Simulation summary

* wet-etch step in which F⁻(aq) cleaves the Si-Si bond of Si(OH)3-Si(SiH3)(GeH3)2 (cluster model of SiGe), 3 further explicit waters, etchant at 1 mol/L, associative path: r²SCAN-D4/SMD//B3LYP-D4 (remark: this method missed its lab check) G(product complex) − G(separated reactants) at 25 °C -70.4 kJ mol⁻¹
* single Pd-for-Ti substitution 1.3 Å under the Al-terminated (110) face of γ-phase TiAl, indices of the four-atom cell: r²SCAN+rVV10 on rescaled rev-vdW-DF2 geometries (remark: the same calculation in rev-vdW-DF2 missed its lab check on pure metals; the slab may have a lower magnetic state) substitution energy of Pd for Ti relative to bulk Pd and bulk Ti -0.50 eV, segregation energy relative to the equivalent site 4.2 Å below the surface (negative if this site is favored) -0.19 eV
* uncovered (110) face of tungsten, band of the antisymmetric C-H stretch of CH3 bonded to Si (2 modes per cell) at the reacting site after the step SiMe3(NMe2) → SiMe3* + NMe2*, 1.1 nm² cell: r²SCAN+rVV10 (remark: such values missed their lab check in r2SCAN+rVV10; the product may have lower forms) intensity-weighted band centre (harmonic) 3083 1/cm, anharmonic wavenumber ν̃_anh (Morse approximation) 2954 1/cm, ν̃_harm with H replaced by ²H 2279 1/cm
* orthorhombic Hf1 O2 (Pca21), Ti-for-Hf substitution complexed with a N-for-O substitution, charge 0, spin 1/2, on the O site with 3 Hf at a mean 2.10 Å, about C1 symmetry: r²SCAN on HSE06 geometries (remark: this charge is never the stable one; the electron may be partly the host's own) total hafnium spin population -0.01 electrons, total nitrogen spin population 0.82 electrons, total oxygen spin population 0.21 electrons, total titanium spin population -0.02 electrons
* α-Al2O3(1-102) fluorinated to 8.2 terminal F and 8.2 bridging F per nm², etch step *AlF + *O + HF(g) + HF(g) → *AlF-F + *O-H + HF(g), where F is shared with Al (HF splitting its H-F bond over AlF and O, with a second HF as the proton's relay), at a site with one Al that starts bonded to O at 1.83, O at 1.85, O at 1.88, O at 1.94, O at 2.00 and F at 1.93 Å, 1.22 nm² cell: r²SCAN+rVV10 (remark: the surface is metastable, as it has a lower form) ΔE_ZPE (coadsorption of both molecules, before reaction) 0.12 eV
* amorphous indium zinc oxide with an atomic In:Zn ratio of 1:3, O atom (bonded to 2 In and 1 Zn at 1.93 to 2.12 Å), defect-free, quenched sample 5: HSE06 on r²SCAN geometries (remark: such values missed their lab check; a learned potential made the glass) oxygen-17 quadrupolar coupling C_Q 4.92 MHz
* BH2 adsorbed on Mo(110) precovered with 4.5 N(CH3)2 per nm², 1.12 nm² cell: RPBE//rev-vdW-DF2 (remark: the same calculation in rev-vdW-DF2 missed its lab check on clean surfaces; the layer rearranges into a higher form than its reference, and a lower one may exist) formation energy ΔEf with respect to gaseous BH3 and H2 -1.17 eV, ΔE_ads relative to the clean surface (positive = weaker adsorption) 0.88 eV
* adsorbate-free α-quartz SiO2(0001) terminated by siloxane bridges, etch step (*O)2SiF2 + HF(g) + HF(g) → (*O)SiF3 + *OH + HF(g) (HF breaking the Si-O back bond, with a second HF as the proton's relay; once the site has reacted with 2 HF), 1.44 nm² cell: transition-state theory on HSE06-D3(BJ)//r²SCAN+rVV10 with a ωB97M-V cluster correction (remark: r2SCAN+rVV10 missed its lab check on barriers) log base 10 of the per-second reaction rate constant of the adsorbed species at 25 °C -3.0, log base 10 of the per-second reaction rate constant of the adsorbed species at 250 °C 3.1, log base 10 of the per-second reaction rate constant of the adsorbed species at 600 °C 6.3
* a-InGaZnO (In:Ga:Zn = 10:1:1), In atom (bonded to 6 O; 3.78 Å from the defect) at an O vacancy holding one H (charge -1; as H on metal; the missing O was bonded to 4 In; nearest metals In at 2.0 Å, In at 2.4 Å, Zn at 2.6 Å, In at 2.8 Å and In at 2.8 Å): r²SCAN (remark: such values missed their lab check, which had only other elements; a learned potential made the glass; it may ionize in a larger cell; metals trap two of the electrons, and in HSE06 such forms are almost never as stable as charge +1; includes a lasting rearrangement of the glass) ¹¹⁵In C_Q 243 MHz, asymmetry parameter η of the electric field gradient tensor 0.20
* MgO (Fm-3m), Li on Mg's site next to Sc on Mg's site, in its lowest form at each charge: HSEsol (remark: the supercell may bias an open shell's anisotropy; not checked against measurements) minimum principal component of the elastic dipole tensor, charge state +1, Fermi level at the valence band maximum (positive for expansion) 3.0 eV, middle eigenvalue of the elastic dipole tensor, charge state +1, EF at the valence band maximum (positive for lattice expansion) 4.4 eV, P_max(q = +1, EF = E_VBM), largest eigenvalue of the elastic dipole tensor (positive = expansion) 5.7 eV
* a shorted capacitor of wurtzite Al0.86Sc0.14N (0001) between MoSi2(110) electrodes, 8 cation planes thick, ordered alloy with zigzag chains of the rarer cation, tetragonal MoSi2 strained to fit the film, abrupt single-domain model: PBEsol with a finer k-mesh on r²SCAN+rVV10 geometries (remark: the same calculation in HSE06 missed its lab check; the electrode is strained by up to 7.5%; an electrode reconstructed) n-type Schottky barrier with polarisation pointing away from the interface 1.50 eV, electron injection barrier at the electrode to which the polarization points 1.74 eV, p-type SBH (polarization away from the interface) 1.98 eV, hole barrier Φh at the interface with positive bound polarization charge 1.74 eV
* Co diffusion along the coincidence interface of Cu(111) with two sheets of 2H-MoS2, matched at 19:12 surface cells, rotated by 6.6°, MoS2 strained by -0.2% and -0.2%: rev-vdW-DF2 (remark: the same calculation in r2SCAN missed its lab check; an idealized interface) relative energy of substitutional Co, referenced to the most stable Co state there 0.03 eV, energy of the Co_Cu–v_Cu pair above the most favourable Co configuration there 0.51 eV, relative energy of the Co interstitial or interstitialcy, referenced to the most stable Co state there 0.00 eV
* amorphous Ga-Zn oxide (Ga:Zn = 5:1), O atom (bonded to 3 Ga; 2.72 Å from the defect) at an O vacancy holding one H (charge -1; as H on metal; the missing O was bonded to 3 Ga; nearest metals Ga at 1.5 Å, Ga at 1.5 Å, Ga at 1.8 Å, Ga at 3.3 Å and Ga at 3.5 Å): r²SCAN (remark: such values missed their lab check; a learned potential made the glass; metals trap two of the electrons) oxygen-17 quadrupolar coupling C_Q 5.58 MHz, asymmetry parameter η of the electric field gradient tensor 0.66
* wurtzite GaN co-doped with Ca (4.17% of cation sites) and Ge (4.17% of cation sites), stress-free, one quasi-random Ga44Ca2Ge2N48 cell: r²SCAN+rVV10 density ρ 5.960 g/cm^3, effective polar phonon frequency perpendicular to c 547 1/cm, c-axis effective polar phonon wavenumber 524 1/cm
* gaseous Fe(C6H6)(C4H6), name: (benzene)(butadiene)iron: binary-encounter-Bethe (BEB) theory on G0W0 levels//ωB97X-D3(BJ) (remark: not checked against measurements) total electron-impact ionization cross section at 50 eV 28.7 Å², total electron-impact ionization cross section at 70 eV 30.4 Å², total electron-impact ionization cross section at 100 eV 29.9 Å², total electron-impact ionization cross section at 200 eV 24.2 Å², total electron-impact ionization cross section at 500 eV 14.6 Å², total electron-impact ionization cross section at 1000 eV 8.97 Å²
* monoclinic Al7 Ga1 N8 (Cm), Ag-for-Ga substitution, an ordered alloy, in the growth that favours it most, with chemical potentials relative to the elements of 0 eV for Ag and -0.27 eV for Ga: r²SCAN with HSE06 band edges + a polaron self-interaction correction (remark: not converged with the cell's size; not checked against measurements) ΔEf(q = -1) with the Fermi energy at the VBM 7.86 eV, defect formation energy E^f for a mid-gap Fermi level 5.24 eV
* β-Si3N4(10-10) with 4.5 NH2/nm² and 4.5 NH/nm², band of the Si-N stretch of NH2 bonded to Hf and Si (mixed with the rock of NH2 bonded to Hf and Si; one mode per cell) at the reacting site after the step N-H* + HfCl4 → N-HfCl3* + HCl, 1.3 nm² cell: GGA-PBEsol (remark: not checked against measurements; the product may have lower forms) IIR per cell (E ⊥ surface) 4.2 km/mol
* ferroelectric LiTaO3, Ca-for-Li substitution, with the pure elements as reservoirs: r²SCAN with HSE06 band edges (remark: not checked against measurements) defect formation energy E^f for a mid-gap Fermi level -2.22 eV, equilibrium charge state for a mid-gap Fermi level 1 e
* rock salt AlN with Ga on 12.5% of the cation sites and Gd on 12.5% of the cation sites, stress-free, one quasi-random Al36Ga6Gd6N48 cell: r²SCAN+rVV10 (remark: this method missed its lab check) E − Ewz 443.0 meV per formula unit
* gas-phase protolysis Pt(MeCp)(CH3)F2 + HF → Pt(MeCp)F3 + CH4: transition-state theory with Eckart tunneling on PBE0-D3(BJ)//ωB97X-D3(BJ) (remark: the same calculation in ωB97M-V missed its lab check on rates) log10 rate constant (cm3 molecule-1 s-1, 100 °C, high-P limit) -34.4, log10 rate constant (cm3 molecule-1 s-1, 200 °C, high-P limit) -29.9, log10 rate constant (cm3 molecule-1 s-1, 300 °C, high-P limit) -27.0, log10 rate constant (cm3 molecule-1 s-1, 400 °C, high-P limit) -24.8
* cubic Al2 Mg1 O4 (Fd-3m), spinel structure, in shear on (111) along [1-10], other stresses relaxed: GGA-PBEsol Cauchy shear stress at 1.4% shear strain 1.00 GPa, Cauchy shear stress at 3.5% shear strain 2.46 GPa, Cauchy shear stress at 7% shear strain 4.76 GPa, Cauchy shear stress at 10.5% shear strain 6.75 GPa, Cauchy shear stress at 14% shear strain 8.36 GPa, Cauchy shear stress at 17.5% shear strain 9.58 GPa
* rutile GeO2 (P42/mnm), N-for-O substitution, net spin 1 μB at charge +2 and 0 μB at charge +1, in a metastable form at charge +2: r²SCAN + one-dimensional multiphonon theory with HSE06 coupling (remark: one charge is never the lowest (negative U); one charge would lose its carrier to a band; other routes probably dominate; such values missed their lab check badly, and real capture can be far faster) direct multiphonon electron capture cross-section at 300 K, charge state +2 6.2e-16 cm²
* a-InGaZnO (In:Ga:Zn = 3:1:2), O atom (bonded to 2 In and 2 Zn; to 3 In and 1 Zn without the defect; 2.58 Å from the defect) at an O vacancy holding two H (charge 0; as two H on metals; the missing O was bonded to 4 In; nearest metals In at 2.1 Å, In at 2.2 Å, In at 2.5 Å, In at 2.5 Å and Ga at 3.6 Å): r²SCAN (remark: not checked against measurements; a learned potential made the glass; with the core hole its sign may differ) initial-state O 1s binding energy relative to the average for oxygen in the defect-free film 0.03 eV, ΔEB(O 1s, initial state) with respect to the same site in the defect-free cell 0.13 eV
* surface reaction SiFI2(a) → SiFI(a) + I(a) on the Si termination of HfSi(210) (unit cell axes b < c < a): harmonic transition-state theory on r²SCAN+rVV10//rev-vdW-DF2 (remark: the same calculation in rev-vdW-DF2 missed its lab check on barriers) base-10 logarithm of the forward reaction rate constant in s⁻¹ at 200 °C 11.5, base-10 logarithm of the forward reaction rate constant in s⁻¹ at 300 °C 11.7, base-10 logarithm of the forward reaction rate constant in s⁻¹ at 400 °C 11.8, log10 of the reverse rate constant in s⁻¹ at 300 °C, per site at unit coverages 11.5